{"compound": "sodium hydrogen phosphoramidate", "space_group": "#173", "system": "point defect Mg(Na), atomic chemical potentials pinned by the products of host decomposition", "method": "r²SCAN with HSE06 band edges", "remark": "further charges may be stable", "defect formation energy at the valence band maximum (q = +1) [eV]": -2.67, "defect formation energy at the valence band maximum (q = -1) [eV]": 11.68}
{"compound": "bismuth oxyselenide", "space_group": "#15", "system": "point defect F(Se), Δμ at the growth limit of lowest defect ΔH_f", "method": "r²SCAN+rVV10 with HSE06 band edges", "E_form (E_F at midgap) [eV]": -0.03}
{"compound": "ordered ZnSn0.5Si0.5P2", "space_group": "#82", "system": "point defect As(Si)", "method": "r²SCAN with HSE06 band edges", "PL FWHM (300 K, hole capture, initial charge 0) [eV]": 0.26}
{"compound": "CsLa2CuSe4", "space_group": "Cmcm", "system": "(001) surface, ending in half a plane of CsCuSe over Se", "method": "r²SCAN+rVV10", "E − E_VBM of occupied surface states [eV]": 0.43, "average surface stress (f_xx + f_yy)/2 (positive in tension) [N/m]": 0.2}
{"compound": "Hf2Pd2AlSb (hafnium palladium aluminum antimonide)", "space_group": "#122", "system": "point defect V(Al), Δμ at the growth limit of lowest defect ΔH_f", "method": "r²SCAN with HSE06 band edges", "E_form (E_F at midgap) [eV]": 3.41}
{"compound": "Lu2BiO2 (lutetium bismuth oxide)", "space_group": "#139", "system": "(103) facet, top layer O, then Lu2Bi", "method": "DFT (r2SCAN)", "average surface stress (f_xx + f_yy)/2 (positive in tension) [N/m]": 2.0}
{"compound": "m-zirconium(IV) oxide", "system": "V(Zr)–Ti(Zr)", "method": "PBE0", "remark": "the host may rearrange around Ti_Zr–v_Zr(0); the host may rearrange around Ti_Zr–v_Zr(-2); Ti_Zr–v_Zr can rearrange into a lower defect", "trap level E_t − E_v (-2/0) [eV]": 2.31}
{"compound": "Sr4Te3Se", "space_group": "P2/c", "system": "(010) surface, ending in Sr2Te2 over Sr2TeSe, from the bulk band edges", "method": "hybrid DFT (HSE06)", "ionization potential [eV]": 5.06}
{"compound": "Ca3MnBr8 (calcium manganese bromide)", "space_group": "#166", "method": "r²SCAN+U+rVV10", "net magnetic moment μ [Bohr magnetons per atom]": 0.00}
{"compound": "monoclinic hafnium(IV) oxide", "system": "Zr(Hf)–Sr(Hf)", "method": "PBE0", "trap level E_t − E_v (-1/0) [eV]": 1.20, "trap level E_t − E_v (-2/-1) [eV]": 1.47}
{"compound": "ordered Mg0.5Cd0.5Te", "space_group": "#31", "system": "(100) facet, top layer MgCdTe2, then MgCdTe2", "method": "r²SCAN+rVV10", "surface relaxation Δz of the outer Mg atoms (relative to the slab center, outward positive) [Å]": -0.55, "surface relaxation Δz of the outer Cd atoms (relative to the slab center, outward positive) [Å]": -0.55, "surface relaxation Δz of the outer Te atoms (relative to the slab center, outward positive) [Å]": 0.21}
{"compound": "silicon ditelluride", "space_group": "#122", "system": "(101) facet, top layer a half layer of Te, then Te and Si, from the bulk band edges", "method": "r²SCAN+rVV10", "electron affinity χ [eV]": 4.46}